r²SCAN run on SrCo2Ga9 (P6/mmm) finished: ΔHf = -0.31 eV/atom
r²SCAN run on Zr6Ni16Al7 (Fm-3m) finished: 450 nm reflectance = 55 %, 550 nm reflectance = 56 %, 633 nm reflectance = 62 %, 650 nm reflectance = 61 %
r²SCAN run on Na6Cd7S10 (Cm) finished: per-atom electron population of the occupied Cd(4d) states = 10, centroid of the occupied Cd 4d PDOS (E_VBM = 0) = -7.92 eV, per-atom electron population of the occupied S(3p) states = 5.3, centroid of the occupied S 3p PDOS (E_VBM = 0) = -1.97 eV
r²SCAN run on YHfCo2Zn (Imm2) finished: per-atom electron population of the occupied Zn(3d) states = 9.9, Zn 3d-band center vs. EF (occupied states) = -7.32 eV
r²SCAN run on Pt7Cu2 (P-31m) finished: Vzz(Cu) = -0.12 ×10²¹ V/m², copper electric field gradient (EFG) asymmetry parameter = 0.00, magnitude of CQ(Cu) = 0.664 MHz, highest Cu NQR frequency = 0.332 MHz
r²SCAN run on LiSr4Si4N8F (P4nc) finished: electron DOS effective mass = 0.77 m₀, CB effective density of states at room temperature = 1.7e+19 cm^-3, gap to the next-higher conduction band = 0.11 eV, effective mass (holes) = 1.1 m₀, DOS effective mass m*_DOS (holes) = 3.2 m₀, NV (300 K) = 1.4e+20 cm^-3
r²SCAN+U+rVV10 run on CsRb2CrCl6 (P21/c) finished: nearest-neighbour bond length d(Cr–Cl) = 2.36 Å, nearest-neighbour bond length d(Rb–Cl) = 3.20 Å, nearest-neighbour bond length d(Cs–Cl) = 3.31 Å
GW (G0W0@r²SCAN) run on Ba3Sc2O5Te (P4/mmm) finished: theoretical direct band gap = 3.46 eV, quasiparticle weight at the valence band maximum = 0.80, quasiparticle weight at the conduction band minimum = 0.82, theoretical Eg^SOC = 3.20 eV, theoretical minimum direct band gap with spin-orbit coupling = 3.20 eV
r²SCAN run on GdCo2SiC (Cmcm) finished: Vzz(Gd) = -7.13 ×10²¹ V/m², gadolinium electric field gradient (EFG) asymmetry parameter = 0.57, magnitude of CQ(Gd) = 219 MHz, highest Gd NQR frequency = 115 MHz, Vzz(Co) = 4.29 ×10²¹ V/m², cobalt electric field gradient (EFG) asymmetry parameter = 0.23
r²SCAN run on CsIn3F10 (Pmma) finished: per-atom electron population of the occupied F(2p) states = 5.7, centroid of the occupied F 2p PDOS (E_VBM = 0) = -1.48 eV
r²SCAN run on La2Cu3AuAs4 (P-4m2) finished: nearest-neighbour bond length d(Cu–As) = 2.38 Å, nearest-neighbour bond length d(Au–As) = 2.63 Å, nearest-neighbour bond length d(La–As) = 3.25 Å
HSE06 run on CuO (C2/m) finished: theoretical direct band gap = 1.87 eV
r²SCAN run on TaMn2B4 (Immm) finished: real part of the relative permittivity at 633 nm = 1.7, ε″(633 nm) = 25
HSE06 run on Sc6HfS8 (Fm-3m) finished: theoretical energy band gap = 0.00 eV
HSE06 run on Mg2(BO3)F (Pnma) finished: theoretical energy band gap = 6.54 eV
r²SCAN run on YSi3 (I4/mmm) finished: single-crystal elastic constant C11 = 150 GPa, single-crystal elastic constant C12 = 63.7 GPa, single-crystal elastic constant C13 = 56.6 GPa, single-crystal elastic constant C33 = 182 GPa, single-crystal elastic constant C44 = 54.0 GPa, single-crystal elastic constant C66 = 50.8 GPa